First-principles data

formula & space group & case & functional & result \\
\hline
CaCo6Sb4 & #187 & - & PBEsol+DMFT & largest local d moment surviving at long times in the paramagnet 0.260 μ_B; largest instantaneous d-shell magnetic moment 1.393 μ_B \\
PdPtGe & #186 & - & PBEsol+DMFT & largest local d moment surviving at long times in the paramagnet 0.000 μ_B; largest instantaneous d-shell magnetic moment 0.738 μ_B; mass enhancement m*/m 1.015 \\
Y6NiGe2 & P-62m & - & PBEsol+DMFT & largest local d moment surviving at long times in the paramagnet 0.061 μ_B; largest instantaneous d-shell magnetic moment 1.047 μ_B; mass enhancement m*/m 1.030 \\
HgFeC4N4S4 & #82 & B_C, with 12.5% boron & PBEsol+DMFT & largest local d moment surviving at long times in the paramagnet 4.542 μ_B; largest instantaneous d-shell magnetic moment 4.589 μ_B \\